DFT results

Compound & Symmetry & System & Functional & Remark & Result \\
\hline
COOH adsorbed on Si-terminated IrSi(011) (axes b < a < c) & - & - & rev-vdW-DF2 & - & nearest surface Si distance from adsorbate O 1.80 Å; nearest surface Ir distance from adsorbate C 1.98 Å; nearest surface Si distance from adsorbate C 2.36 Å; longest oxygen-carbon bond length in the adsorbate 1.32 Å; O–H bond length in the adsorbate 0.98 Å \\
fourth transition state in the aqueous cleavage of the Si-N bond of Si(OSiH3)(NH2)2-NHSiH3 (a cluster model of silicon oxynitride) by water (helped by H3PO4) & - & 3 further explicit waters, etchant at 1 mol/L, associative path; at this point: H transfer & B3LYP-D4/C-PCM & - & Si–N(leaving group) distance 1.809 Å; magnitude of the imaginary wavenumber 722 cm^-1 \\
Ru(hcp)(0001) / a-Ta2N, about 10 Å, melt-quenched / Ru(hcp)(0001) & - & minimum-energy sample out of 3 small ones, bottom layer first, close-packed directions ∥ & PBEsol & the same calculation in r2SCAN missed its lab check; a learned potential made the glass; the film is partly ordered & rigid work of separation at the weakest rigid cut 4.85 J/m^2; work of separation after relaxation at the weakest rigid cleavage plane 3.85 J/m^2; rigid W_sep between the lower Ru and the Ta2N 5.65 J/m^2; W_sep (rigid), Ta2N to upper Ru 5.44 J/m^2 \\
gas-phase reaction Hf(CH3)2Cp2 + cyclo[CH2SiH2CH2SiH2] → Hf(CH2SiH2CH2SiH2(cyclo[CHCHCHCHCH]))(CH3)2Cp & - & second reactant: a molecular model of a carbosilane ring of two Si; surface modeled: a low-k organosilicate & ωB97X-D3(BJ) & - & Hirshfeld atomic charge q(Hf) in the product 0.62 e; Hirshfeld charge of the reaction-site Si atom in the product 0.34 e \\
amorphous In-Ga-Zn oxide (In:Ga:Zn = 1:1:2) & - & Zn atom (bonded to 4 O at 1.92 to 2.10 Å), defect-free, quenched sample 5 & r2SCAN & such values missed their lab check; a learned potential made the glass & ⁶⁷Zn NMR quadrupolar coupling parameter C_Q 23.6 MHz; asymmetry parameter η of the electric field gradient tensor 0.37 \\
Cu & Fm-3m & open step along [11-2] on the (111) surface, unreconstructed, one layer high, from the vicinal (354) surface with terraces 10.1 Å wide & PBEsol & the same calculation in r2SCAN+rVV10 missed its lab check & step energy per repeat unit along the edge 614 meV; step line energy 140.6 meV/Å \\
the reaction cod* → cyclo[CCH2CH2CHCHCH2CH2CH]* + H* on Ru(0001) & - & cod: 1,5-cyclooctadiene & RPBE//rev-vdW-DF2 & not checked against measurements & ΔrE for separately adsorbed species -0.34 eV \\
amorphous carbon hydrogenated to 36 at.% H (model composition C96H54) & - & reaction C=C + H2O → C(OH)-CH of one molecule with one C=C bond, at the bond with the lowest TS energy found & rev-vdW-DF2 on r2SCAN+rVV10 geometries & barely checked against measurements; the glass is a bond-switching model; probably about 0.2 eV too low, to judge by coupled cluster on molecules & reaction barrier measured from the molecule's most stable state beside the bond 1.69 eV \\
Mo at an W site in a-W50Si20N30 & - & arithmetic mean over sites & RPBE on r2SCAN geometries & not checked against measurements; a learned potential made the glass; sites were chosen for an easy hop of the host's atom & binding energy of the solute–V_W pair at neighbouring sites (positive = bound) 0.04 eV; barrier to jump into a neighbouring W vacancy 1.05 eV; vacancy-mechanism activation energy referenced to W self-diffusion, ΔEm − Eb with Eb positive for attraction -0.13 eV \\
an isolated pair of neutral Ge atoms & - & lowest electronic state found, relative to the separate atoms & scalar-relativistic PBE0 & not checked against measurements & pair potential V(r) at r = 1.2 Å 39.57 eV; pair potential V(r) at r = 1.3 Å 24.66 eV; pair potential V(r) at r = 1.4 Å 15.02 eV; pair potential V(r) at r = 1.5 Å 8.687 eV; pair potential V(r) at r = 1.6 Å 4.536 eV; pair potential V(r) at r = 1.8 Å 0.115 eV \\
gas-phase dissociative ionization e⁻ + HfCpMe → HfCp⁺ + CH3 + 2 e⁻ & - & - & B2GP-PLYP-D3(BJ)//ωB97X-D3(BJ) & not checked against measurements; a ground state's spin is unsure & thermodynamic energy threshold E_thr at 0 K 9.02 eV \\
(Mg, Hf)-codoped GaN in the rocksalt structure (16.7% and 16.7% of cation sites, respectively) & - & σ = 0, single SQS configuration, Ga32Mg8Hf8N48 & r2SCAN & not checked against measurements & cell parameter a 4.312 Å \\